Calculated properties

Compound; Symmetry; Case; Method; Remark; Result
zircon-type hafnium silicate; -; substitutional manganese impurity at the hafnium site (Mn_Hf), charge 0, spin 3/2, about C2v symmetry, nucleus: Si with 4 O at 1.63 to 1.64 Å, 3.68 Å from the atom with the most spin, mean of 2 alike; PBEsol on HSE06 geometries; -; Voronoi atomic spin population ρ 0.004 electrons
zincblende gallium antimonide; -; substitutional platinum impurity at the gallium site (Pt_Ga); r2SCAN+rVV10 with HSE06 band edges; a further charge may be stable; highest stable charge state 0.00 e
amorphous indium gallium zinc oxide with an atomic ratio of In:Ga:Zn = 1:1:2; -; "O atom (bonded to 1 In and 3 Zn; 3.03 Å from the defect) at an O vacancy holding two H (charge 0; as two H on metals; the missing O was bonded to 1 In, 1 Ga and 2 Zn; nearest metals In at 2.1 Å, Zn at 2.1 Å, Zn at 2.1 Å, Ga at 2.5 Å and Zn at 3.4 Å)"; r²SCAN; "such values missed their lab check; a learned potential made the glass"; "oxygen-17 quadrupolar coupling C_Q 4.17 MHz; quadrupolar asymmetry parameter η_Q 0.27"
m-hafnia; -; substitutional silicon impurity at the hafnium site next to a substitutional tungsten impurity at the hafnium site (Si_Hf–W_Hf), net magnetization 1 μB (q = +1), 2 μB (q = 0), metastable geometry for q = +1; r²SCAN; "the carrier changes its orbital on the way; the host also self-traps holes; from an extrapolated curve; such barriers missed their lab check, and real ones can be far lower"; classical barrier for hole capture at charge state 0 (configuration-coordinate diagram) 0.96 eV
Al2O3/Al0.25Ga0.75N(0001); -; "O atom (bonded to 3 Al at 1.75 to 1.89 Å; 1.9 Å from the defect's centre; 3.0 Å into the amorphous Al2O3 from the interface at the Ga face (0001) of Al0.25Ga0.75N) at an O vacancy (charge +2; 2.7 Å into the amorphous Al2O3 from the interface at the Ga face (0001) of Al0.25Ga0.75N) in a stack"; HSE06 ΔSCF; "atoms' shifts narrowly missed their lab check; one small model of the interface; the glass has partly ordered"; O 1s chemical shift from the average binding energy in the bulk-like region of the amorphous Al2O3 in the absence of the defect 1.27 eV
beta-Ga2O3; C2/m; Se on O's site, charge +1, spin 1/2, on the O site with 3 Ga at a mean 1.91 Å, about C1 symmetry, nucleus: Ga with 4 O at 1.82 to 1.88 Å, 2.99 Å from the atom with the most spin; HSE; "this charge is never the stable one; the isotropic part lacks core polarization"; "⁶⁹Ga isotropic hyperfine coupling -34.2 MHz; ⁶⁹Ga anisotropic hyperfine parameter b (A∥ = a + 2b) -0.81 MHz"
step SiF* + H* → HF* + Si* on the (100) facet of Rh; -; -; harmonic transition-state theory on optB88-vdW//rev-vdW-DF2; the same calculation in rev-vdW-DF2 missed its lab check on barriers; "base-10 logarithm of the per-site forward rate constant in s⁻¹ at 200 °C and unit coverages -10.0; base-10 logarithm of the per-site forward rate constant in s⁻¹ at 300 °C and unit coverages -6.0; base-10 logarithm of the per-site forward rate constant in s⁻¹ at 400 °C and unit coverages -3.2; log10 of the backward rate constant in site⁻¹ s⁻¹ at 300 °C and unit coverages 9.3"
gaseous BOCl2; -; name: dichlorooxoboron; binary-encounter-Bethe (BEB) theory on G0W0 levels//ωB97X-D3(BJ); not checked against measurements; electron energy E_max at peak ionization cross section 78 eV